Calculated properties

According to PBE, Co3W in Pmmm (spin polarisation off) has a DOS near E_F (about ±0.4 eV) of 1.389 states/eV per atom.